First-principles data

We ran HSE06 ΔSCF on r2SCAN+rVV10 geometries on a surface Zr atom (bonded to 6 O, and to N of the adsorbate; 1.5 Å below the adsorbate-free surface's top heavy atom; one of 2 alike) beside the adsorbed product of the step O-Zr(NMe2)3* + O3 → O-Zr(NMe2)2(NMeCH2-OOOH)* (earlier: Zr(NMe2)4 binds at O-H and loses NMe2 as HNMe2) on ZrO2(-111) (monoclinic, hydroxylated, bridging OH at 4.5 nm⁻²) (coverage 0.75 per nm²) (remark: its lab check passed, but had no case like this; the product may have lower forms; less sure for a transition metal in a compound) and found that its core-level Zr 3d5/2 binding-energy shift (relative to the substrate's own line) is -0.04 eV.